DFT results

Q: What does HSE06 with spin–orbit coupling give for hole carriers in ZnS (P3m1)?
A: The Seebeck coefficient at 600 K and a carrier concentration of 1e+21 cm⁻³ is 109 μV/K.

Task: estimate the HSE06 with spin–orbit coupling result for n-type conduction in Sr2Ge3O8 (C2/m).
Answer: Seebeck coefficient at 600 K and a carrier concentration of 1e+18 cm⁻³ -459 μV/K, Seebeck coefficient at 600 K and a carrier concentration of 1e+19 cm⁻³ -265 μV/K and Seebeck coefficient at 600 K and a carrier concentration of 1e+20 cm⁻³ -101 μV/K

Task: estimate the r²SCAN with spin–orbit coupling result for n-type conduction in Mg3NF3 (Pm-3m).
Answer: Seebeck coefficient at 600 K and a carrier concentration of 1e+18 cm⁻³ -469 μV/K, Seebeck coefficient at 600 K and a carrier concentration of 1e+19 cm⁻³ -274 μV/K and Seebeck coefficient at 600 K and a carrier concentration of 1e+20 cm⁻³ -107 μV/K

Q: What does HSE06 with spin–orbit coupling give for n-type conduction in CaHfS3 (Pnma)?
A: The Seebeck coefficient at 600 K and a carrier concentration of 1e+18 cm⁻³ is -645 μV/K, the Seebeck coefficient at 600 K and a carrier concentration of 1e+19 cm⁻³ is -449 μV/K, the Seebeck coefficient at 600 K and a carrier concentration of 1e+20 cm⁻³ is -268 μV/K and the Seebeck coefficient at 600 K and a carrier concentration of 1e+21 cm⁻³ is -101 μV/K.

Task: estimate the HSE06 with spin–orbit coupling result for n-type conduction in MgIn2Se4 (R-3m).
Answer: Seebeck coefficient at 600 K and a carrier concentration of 1e+18 cm⁻³ -338 μV/K, Seebeck coefficient at 600 K and a carrier concentration of 1e+19 cm⁻³ -157 μV/K and Seebeck coefficient at 600 K and a carrier concentration of 1e+20 cm⁻³ -48 μV/K

Q: What does r²SCAN with spin–orbit coupling give for hole carriers in CsLaCdTe3 (Cmcm)?
A: The Seebeck coefficient at 600 K and a carrier concentration of 1e+18 cm⁻³ is 605 μV/K, the Seebeck coefficient at 600 K and a carrier concentration of 1e+19 cm⁻³ is 409 μV/K, the Seebeck coefficient at 600 K and a carrier concentration of 1e+20 cm⁻³ is 224 μV/K and the Seebeck coefficient at 600 K and a carrier concentration of 1e+21 cm⁻³ is 79 μV/K.

Q: What does r²SCAN with spin–orbit coupling give for n-type conduction in Sb2S3 (P-1)?
A: The Seebeck coefficient at 600 K and a carrier concentration of 1e+18 cm⁻³ is -573 μV/K, the Seebeck coefficient at 600 K and a carrier concentration of 1e+19 cm⁻³ is -376 μV/K, the Seebeck coefficient at 600 K and a carrier concentration of 1e+20 cm⁻³ is -193 μV/K and the Seebeck coefficient at 600 K and a carrier concentration of 1e+21 cm⁻³ is -65 μV/K.

Task: estimate the HSE06 with spin–orbit coupling result for hole carriers in La2SiO4(CN2) (P21/c).
Answer: Seebeck coefficient at 600 K and a carrier concentration of 1e+18 cm⁻³ 749 μV/K, Seebeck coefficient at 600 K and a carrier concentration of 1e+19 cm⁻³ 551 μV/K, Seebeck coefficient at 600 K and a carrier concentration of 1e+20 cm⁻³ 354 μV/K and Seebeck coefficient at 600 K and a carrier concentration of 1e+21 cm⁻³ 164 μV/K

Q: What does HSE06 with spin–orbit coupling give for hole carriers in Al2Se2S (Imm2)?
A: The Seebeck coefficient at 600 K and a carrier concentration of 1e+18 cm⁻³ is 674 μV/K, the Seebeck coefficient at 600 K and a carrier concentration of 1e+19 cm⁻³ is 475 μV/K, the Seebeck coefficient at 600 K and a carrier concentration of 1e+20 cm⁻³ is 280 μV/K and the Seebeck coefficient at 600 K and a carrier concentration of 1e+21 cm⁻³ is 102 μV/K.

Q: What does r²SCAN with spin–orbit coupling give for electrons in ScF3 (R-3c)?
A: The Seebeck coefficient at 600 K and a carrier concentration of 1e+18 cm⁻³ is -824 μV/K, the Seebeck coefficient at 600 K and a carrier concentration of 1e+19 cm⁻³ is -625 μV/K, the Seebeck coefficient at 600 K and a carrier concentration of 1e+20 cm⁻³ is -427 μV/K and the Seebeck coefficient at 600 K and a carrier concentration of 1e+21 cm⁻³ is -230 μV/K.

Task: estimate the HSE06 with spin–orbit coupling result for hole carriers in MgZnO2 (P3m1).
Answer: Seebeck coefficient at 600 K and a carrier concentration of 1e+18 cm⁻³ 761 μV/K, Seebeck coefficient at 600 K and a carrier concentration of 1e+19 cm⁻³ 562 μV/K, Seebeck coefficient at 600 K and a carrier concentration of 1e+20 cm⁻³ 365 μV/K and Seebeck coefficient at 600 K and a carrier concentration of 1e+21 cm⁻³ 172 μV/K

Task: estimate the r²SCAN with spin–orbit coupling result for n-type conduction in Li2BaSi (Pmmn) (remark: The undoped crystal's own electrons and holes change the coefficient by 10 μV/K or more up to 10²⁰ per cm³ at 300 K, up to 10²⁰ at 600 K and up to 10²⁰ at 900 K, and the second set's often at heavier doping and lower temperature too. Those values, of which some even have their sign reversed, hang on the overlap, and on giving electrons and holes the same relaxation time. r2SCAN can close a real gap. HSE06 gives these bands no gap).
Answer: Seebeck coefficient at 600 K and a carrier concentration of 1e+18 cm⁻³ 13 μV/K, Seebeck coefficient at 600 K and a carrier concentration of 1e+19 cm⁻³ 11 μV/K, Seebeck coefficient at 600 K and a carrier concentration of 1e+20 cm⁻³ -8 μV/K and Seebeck coefficient at 600 K and a carrier concentration of 1e+21 cm⁻³ -47 μV/K

Task: estimate the HSE06 with spin–orbit coupling result for hole carriers in wurtzite ZnTe (P63mc).
Answer: Seebeck coefficient at 600 K and a carrier concentration of 1e+18 cm⁻³ 530 μV/K, Seebeck coefficient at 600 K and a carrier concentration of 1e+19 cm⁻³ 337 μV/K, Seebeck coefficient at 600 K and a carrier concentration of 1e+20 cm⁻³ 169 μV/K and Seebeck coefficient at 600 K and a carrier concentration of 1e+21 cm⁻³ 50 μV/K

Q: What does HSE06 with spin–orbit coupling give for n-type conduction in Ba2PdF6 (Cmce) (remark: The electrons are so heavy that they may hop rather than move in bands, which the calculation assumes)?
A: The Seebeck coefficient at 600 K and a carrier concentration of 1e+18 cm⁻³ is -806 μV/K, the Seebeck coefficient at 600 K and a carrier concentration of 1e+19 cm⁻³ is -608 μV/K, the Seebeck coefficient at 600 K and a carrier concentration of 1e+20 cm⁻³ is -409 μV/K and the Seebeck coefficient at 600 K and a carrier concentration of 1e+21 cm⁻³ is -205 μV/K.

Task: estimate the HSE06 with spin–orbit coupling result for electrons in Cs2HgF4 (I4/mmm).
Answer: Seebeck coefficient at 600 K and a carrier concentration of 1e+18 cm⁻³ -516 μV/K, Seebeck coefficient at 600 K and a carrier concentration of 1e+19 cm⁻³ -320 μV/K, Seebeck coefficient at 600 K and a carrier concentration of 1e+20 cm⁻³ -142 μV/K and Seebeck coefficient at 600 K and a carrier concentration of 1e+21 cm⁻³ -41 μV/K

Task: estimate the r²SCAN with spin–orbit coupling result for n-type conduction in BaSr3Ti4O12 (I4mm).
Answer: Seebeck coefficient at 600 K and a carrier concentration of 1e+18 cm⁻³ -629 μV/K, Seebeck coefficient at 600 K and a carrier concentration of 1e+19 cm⁻³ -432 μV/K, Seebeck coefficient at 600 K and a carrier concentration of 1e+20 cm⁻³ -244 μV/K and Seebeck coefficient at 600 K and a carrier concentration of 1e+21 cm⁻³ -112 μV/K

Task: estimate the r²SCAN with spin–orbit coupling result for n-type conduction in VSbO5 (C2/c).
Answer: Seebeck coefficient at 600 K and a carrier concentration of 1e+18 cm⁻³ -623 μV/K, Seebeck coefficient at 600 K and a carrier concentration of 1e+19 cm⁻³ -425 μV/K, Seebeck coefficient at 600 K and a carrier concentration of 1e+20 cm⁻³ -232 μV/K and Seebeck coefficient at 600 K and a carrier concentration of 1e+21 cm⁻³ -78 μV/K

Task: estimate the r²SCAN with spin–orbit coupling result for hole carriers in Bi2Cu2O2TeS (P4mm) (remark: The undoped crystal's own electrons and holes change the coefficient by 10 μV/K or more up to 10²⁰ per cm³ at 300 K, up to 10²⁰ at 600 K and up to 10²¹ at 900 K, and the second set's often at heavier doping and lower temperature too. Those values hang on the gap, and on giving electrons and holes the same relaxation time. r2SCAN usually makes a gap too narrow. HSE06 gives these bands a gap of 0.27 eV).
Answer: Seebeck coefficient at 600 K and a carrier concentration of 1e+18 cm⁻³ 29 μV/K, Seebeck coefficient at 600 K and a carrier concentration of 1e+19 cm⁻³ 43 μV/K, Seebeck coefficient at 600 K and a carrier concentration of 1e+20 cm⁻³ 150 μV/K and Seebeck coefficient at 600 K and a carrier concentration of 1e+21 cm⁻³ 120 μV/K

Task: estimate the r²SCAN with spin–orbit coupling result for hole carriers in Ba3Hf2O5S2 (I4/mmm).
Answer: Seebeck coefficient at 600 K and a carrier concentration of 1e+18 cm⁻³ 762 μV/K, Seebeck coefficient at 600 K and a carrier concentration of 1e+19 cm⁻³ 563 μV/K, Seebeck coefficient at 600 K and a carrier concentration of 1e+20 cm⁻³ 365 μV/K and Seebeck coefficient at 600 K and a carrier concentration of 1e+21 cm⁻³ 169 μV/K

Q: What does r²SCAN with spin–orbit coupling give for hole carriers in Ba4SrO5 (I4/m)?
A: The Seebeck coefficient at 600 K and a carrier concentration of 1e+18 cm⁻³ is 738 μV/K, the Seebeck coefficient at 600 K and a carrier concentration of 1e+19 cm⁻³ is 540 μV/K, the Seebeck coefficient at 600 K and a carrier concentration of 1e+20 cm⁻³ is 346 μV/K and the Seebeck coefficient at 600 K and a carrier concentration of 1e+21 cm⁻³ is 172 μV/K.

Task: estimate the r²SCAN with spin–orbit coupling result for hole carriers in NaBr·2H2O (P21/c) (remark: The holes are so heavy that they may hop rather than move in bands, which the calculation assumes).
Answer: Seebeck coefficient at 600 K and a carrier concentration of 1e+18 cm⁻³ 802 μV/K, Seebeck coefficient at 600 K and a carrier concentration of 1e+19 cm⁻³ 603 μV/K, Seebeck coefficient at 600 K and a carrier concentration of 1e+20 cm⁻³ 405 μV/K and Seebeck coefficient at 600 K and a carrier concentration of 1e+21 cm⁻³ 206 μV/K

Q: What does r²SCAN with spin–orbit coupling give for hole carriers in AgMgAlF6 (P-31c) (remark: The holes are so heavy that they may hop rather than move in bands, which the calculation assumes)?
A: The Seebeck coefficient at 600 K and a carrier concentration of 1e+18 cm⁻³ is 860 μV/K, the Seebeck coefficient at 600 K and a carrier concentration of 1e+19 cm⁻³ is 661 μV/K, the Seebeck coefficient at 600 K and a carrier concentration of 1e+20 cm⁻³ is 463 μV/K and the Seebeck coefficient at 600 K and a carrier concentration of 1e+21 cm⁻³ is 263 μV/K.

Task: estimate the r²SCAN with spin–orbit coupling result for electrons in MgAs2O6 (P-31m).
Answer: Seebeck coefficient at 600 K and a carrier concentration of 1e+18 cm⁻³ -465 μV/K, Seebeck coefficient at 600 K and a carrier concentration of 1e+19 cm⁻³ -270 μV/K and Seebeck coefficient at 600 K and a carrier concentration of 1e+20 cm⁻³ -105 μV/K

Q: What does HSE06 with spin–orbit coupling give for n-type conduction in CuC2N3 (Cmcm)?
A: The Seebeck coefficient at 600 K and a carrier concentration of 1e+18 cm⁻³ is -550 μV/K, the Seebeck coefficient at 600 K and a carrier concentration of 1e+19 cm⁻³ is -354 μV/K, the Seebeck coefficient at 600 K and a carrier concentration of 1e+20 cm⁻³ is -171 μV/K and the Seebeck coefficient at 600 K and a carrier concentration of 1e+21 cm⁻³ is -55 μV/K.

Task: estimate the HSE06 with spin–orbit coupling result for hole carriers in SrMgNiH4 (P213).
Answer: Seebeck coefficient at 600 K and a carrier concentration of 1e+18 cm⁻³ 777 μV/K, Seebeck coefficient at 600 K and a carrier concentration of 1e+19 cm⁻³ 579 μV/K, Seebeck coefficient at 600 K and a carrier concentration of 1e+20 cm⁻³ 381 μV/K and Seebeck coefficient at 600 K and a carrier concentration of 1e+21 cm⁻³ 185 μV/K

Q: What does r²SCAN with spin–orbit coupling give for electrons in Al2Si2O7 (C2/c)?
A: The Seebeck coefficient at 600 K and a carrier concentration of 1e+18 cm⁻³ is -478 μV/K, the Seebeck coefficient at 600 K and a carrier concentration of 1e+19 cm⁻³ is -282 μV/K and the Seebeck coefficient at 600 K and a carrier concentration of 1e+20 cm⁻³ is -112 μV/K.

Q: What does r²SCAN with spin–orbit coupling give for hole carriers in 2H-AgGaO2 (P63/mmc) (remark: The undoped crystal's own electrons and holes change the coefficient by 10 μV/K or more up to 10¹⁸ per cm³ at 900 K, and the second set's often at heavier doping and lower temperature too. Those values hang on the gap, and on giving electrons and holes the same relaxation time. r2SCAN usually makes a gap too narrow. HSE06 gives these bands a gap of 2.05 eV)?
A: The Seebeck coefficient at 600 K and a carrier concentration of 1e+18 cm⁻³ is 825 μV/K, the Seebeck coefficient at 600 K and a carrier concentration of 1e+19 cm⁻³ is 627 μV/K, the Seebeck coefficient at 600 K and a carrier concentration of 1e+20 cm⁻³ is 429 μV/K and the Seebeck coefficient at 600 K and a carrier concentration of 1e+21 cm⁻³ is 233 μV/K.

Q: What does HSE06 with spin–orbit coupling give for holes in anti-Ruddlesden-Popper Sr4P2O (I4/mmm)?
A: The Seebeck coefficient at 600 K and a carrier concentration of 1e+18 cm⁻³ is 699 μV/K, the Seebeck coefficient at 600 K and a carrier concentration of 1e+19 cm⁻³ is 501 μV/K, the Seebeck coefficient at 600 K and a carrier concentration of 1e+20 cm⁻³ is 305 μV/K and the Seebeck coefficient at 600 K and a carrier concentration of 1e+21 cm⁻³ is 128 μV/K.

Q: What does r²SCAN with spin–orbit coupling give for hole carriers in tetragonal Cu2CdGeSe4 (remark: The undoped crystal's own electrons and holes change the coefficient by 10 μV/K or more up to 10¹⁹ per cm³ at 300 K, up to 10¹⁹ at 600 K and up to 10²⁰ at 900 K, and the second set's often at heavier doping and lower temperature too. Those values, of which some even have their sign reversed, hang on the gap, and on giving electrons and holes the same relaxation time. r2SCAN usually makes a gap too narrow. HSE06 gives these bands a gap of 0.82 eV)?
A: The Seebeck coefficient at 600 K and a carrier concentration of 1e+18 cm⁻³ is -76 μV/K, the Seebeck coefficient at 600 K and a carrier concentration of 1e+19 cm⁻³ is 150 μV/K, the Seebeck coefficient at 600 K and a carrier concentration of 1e+20 cm⁻³ is 263 μV/K and the Seebeck coefficient at 600 K and a carrier concentration of 1e+21 cm⁻³ is 117 μV/K.

Q: What does r²SCAN with spin–orbit coupling give for electrons in Cu2InAlTe4 (I-42m) (remark: The undoped crystal's own electrons and holes change the coefficient by 10 μV/K or more up to 10¹⁸ per cm³ at 600 K and up to 10¹⁹ at 900 K, and the second set's often at heavier doping and lower temperature too. Those values hang on the gap, and on giving electrons and holes the same relaxation time. r2SCAN usually makes a gap too narrow. HSE06 gives these bands a gap of 1.00 eV)?
A: The Seebeck coefficient at 600 K and a carrier concentration of 1e+18 cm⁻³ is -444 μV/K, the Seebeck coefficient at 600 K and a carrier concentration of 1e+19 cm⁻³ is -279 μV/K, the Seebeck coefficient at 600 K and a carrier concentration of 1e+20 cm⁻³ is -119 μV/K and the Seebeck coefficient at 600 K and a carrier concentration of 1e+21 cm⁻³ is -51 μV/K.

Q: What does HSE06 with spin–orbit coupling give for n-type conduction in Sr3Sc2TeO9 (P-3m1)?
A: The Seebeck coefficient at 600 K and a carrier concentration of 1e+18 cm⁻³ is -601 μV/K, the Seebeck coefficient at 600 K and a carrier concentration of 1e+19 cm⁻³ is -406 μV/K, the Seebeck coefficient at 600 K and a carrier concentration of 1e+20 cm⁻³ is -233 μV/K and the Seebeck coefficient at 600 K and a carrier concentration of 1e+21 cm⁻³ is -122 μV/K.

Task: estimate the HSE06 with spin–orbit coupling result for n-type conduction in SrSF (Cmce).
Answer: Seebeck coefficient at 600 K and a carrier concentration of 1e+18 cm⁻³ -783 μV/K, Seebeck coefficient at 600 K and a carrier concentration of 1e+19 cm⁻³ -585 μV/K, Seebeck coefficient at 600 K and a carrier concentration of 1e+20 cm⁻³ -386 μV/K and Seebeck coefficient at 600 K and a carrier concentration of 1e+21 cm⁻³ -182 μV/K